Crystal & Symmetry & Case & Method & Remark & Result \\
\hline
ordered Mg$_{0.2}$Zn$_{0.8}$S$_{0.8}$Se$_{0.2}$ & Cm, No. 8 & Sb$_{S}$ defect (site 2 of 4), 1-in-12 replacement & DFT-LDA & doubtful: the moment doesn't fit the electron count, so bands are partly filled on this k-mesh & total spin moment m$_{s}$ of the cell 0.706 μ_B; largest on-site spin moment 0.368 μ_B \\
BaTiO$_{3}$ (barium titanate) & Pmm2, No. 25 & N$_{O}$ defect (site 2 of 3), +0.8% biaxial strain in the (100) plane, 1/24 doping & DFT (PBEsol) & - & total spin moment m$_{s}$ of the cell 1 μ_B; largest on-site spin moment 0.510 μ_B \\
H$_{12}$CrN$_{4}$Cl$_{2}$I & C2/m, No. 12 & neutral I$_{Cl}$ defect, periodic cell with 40 atoms & DFT (PBEsol) & - & total spin moment m$_{s}$ of the cell 6 μ_B; largest on-site spin moment 2.857 μ_B \\
ZnSiO$_{3}$ (zinc metasilicate) & C2/m, No. 12 & neutral O$_{i}$ defect, periodic cell with 30 atoms & vdW-DF2 & - & total spin moment m$_{s}$ of the cell 2 μ_B; largest on-site spin moment 1.248 μ_B \\
A-lanthanum oxide & - & neutral Li$_{i}$ defect, 30-atom supercell at +1% (0001) epitaxial strain & DFT (PBE) & doubtful & total spin moment m$_{s}$ of the cell 0.164 μ_B; largest on-site spin moment 0.016 μ_B \\
AgCrTe$_{2}$ & R3m, No. 160 & neutral Te$_{Cr}$ defect, periodic cell with 28 atoms & DFT (PBE) & - & total spin moment m$_{s}$ of the cell 19 μ_B; largest on-site spin moment 3.111 μ_B \\
GeSSe & - & neutral v$_{S}$ defect in a sheet, periodic cell with 36 atoms & DFT (PBE) & doubtful & total spin moment m$_{s}$ of the cell 0.393 μ_B; largest on-site spin moment 0.008 μ_B \\
SnGeSiN$_{4}$ & P2$_{1}$/m, No. 11 & B$_{Ge}$ defect, with 16.7% boron & r2SCAN meta-GGA & - & total spin moment m$_{s}$ of the cell 1 μ_B; largest on-site spin moment 0.418 μ_B \\
ordered In$_{0.4}$Ga$_{0.2}$Al$_{0.4}$P & Cm, No. 8 & Pb$_{In}$ defect (site 2 of 2), 1-in-6 replacement & AM05 & doubtful & total spin moment m$_{s}$ of the cell 0.009 μ_B; largest on-site spin moment 0.002 μ_B \\
KLaTi2O6 & Amm2 & N substituting for O (site 3 of 3), 1 in 18 & DFT (PBE) & - & total spin moment m$_{s}$ of the cell 1 μ_B \\
tetragonal zirconia & - & neutral v$_{Zr}$ defect, periodic cell with 24 atoms & optB88-vdW & - & total spin moment m$_{s}$ of the cell 4 μ_B; largest on-site spin moment 0.600 μ_B \\
ordered Ge$_{1.5}$Si$_{1.5}$N$_{4}$ & Cc, No. 9 & C$_{N}$ defect (site 1 of 8), 1-in-16 replacement & r2SCAN meta-GGA & - & total spin moment m$_{s}$ of the cell 1 μ_B; largest on-site spin moment 0.467 μ_B \\
ordered In$_{0.5}$Ga$_{0.5}$Se & P$\bar{6}$m2, No. 187 & Pb$_{In}$ defect, 1-in-8 replacement & revPBE+D3(BJ) & doubtful: the moment doesn't fit the electron count, so bands are partly filled on this k-mesh & total spin moment m$_{s}$ of the cell 0.736 μ_B; largest on-site spin moment 0.242 μ_B \\
In$_{2}$GaP$_{3}$ & P3m1, No. 156 & neutral v$_{P}$ defect (next to 1 Ga and 3 In), periodic cell with 24 atoms & PBEsol+D3(BJ) & doubtful & total spin moment m$_{s}$ of the cell 0.444 μ_B; largest on-site spin moment 0.030 μ_B \\
ordered Mg$_{0.5}$Cd$_{0.25}$Zn$_{0.25}$S & Pm, No. 6 & P$_{S}$ defect (next to 3 Mg and 1 Zn), 1-in-16 replacement & PW91 & doubtful & total spin moment m$_{s}$ of the cell 1 μ_B \\
Ag$_{2}$Nb$_{4}$O$_{11}$ & R3c, No. 161 & N$_{O}$ defect (site 5 of 5), 1-in-22 replacement & r2SCAN meta-GGA & - & total spin moment m$_{s}$ of the cell 1.001 μ_B; largest on-site spin moment 0.325 μ_B \\
rock-salt MgSe & Fm-3m & As substituting for Se, 1 in 27 & PBE+D3 & - & total spin moment m$_{s}$ of the cell 0.997 μ_B; largest on-site spin moment 0.417 μ_B \\
ordered Cd$_{0.5}$Zn$_{0.5}$O & P$\bar{4}$m2, No. 115 & neutral F$_{i}$ defect, periodic cell with 32 atoms & SCAN & - & total spin moment m$_{s}$ of the cell 1 μ_B; largest on-site spin moment 0.268 μ_B \\
MnNiF$_{4}$ & Cmmm, No. 65 & neutral v$_{F}$ defect (next to 1 Mn and 2 Ni), periodic cell with 24 atoms & DFT (PBEsol) & not the ground state & total spin moment m$_{s}$ of the cell 27 μ_B; largest on-site spin moment 4.566 μ_B \\
cubic strontium titanate & - & neutral v$_{Sr}$ defect, periodic cell with 35 atoms & DFT-LDA & doubtful: the moment doesn't fit the electron count, so bands are partly filled on this k-mesh & total spin moment m$_{s}$ of the cell 0.726 μ_B; largest on-site spin moment 0.039 μ_B \\
nadorite (PbSbO$_{2}$Cl) & - & In$_{Pb}$ defect, 1-in-6 replacement & DFT (PBE) & - & total spin moment m$_{s}$ of the cell 1 μ_B \\
YAlO$_{3}$ (yttrium orthoaluminate) & R32, No. 155 & neutral v$_{Y}$ defect, periodic cell with 40 atoms & r²SCAN+D3(BJ)-ATM & - & total spin moment m$_{s}$ of the cell 3 μ_B; largest on-site spin moment 0.466 μ_B \\
Y$_{3}$InN$_{4}$ & R$\bar{3}$m, No. 166 & Cd$_{Y}$ defect (site 1 of 2), 1-in-12 replacement & LAK & - & total spin moment m$_{s}$ of the cell 1 μ_B; largest on-site spin moment 0.106 μ_B \\
ordered Cd$_{0.5}$Zn$_{0.5}$S & P3m1, No. 156 & Ag$_{Cd}$ defect, 1-in-9 replacement & HSE06 hybrid DFT & doubtful & total spin moment m$_{s}$ of the cell 1 μ_B \\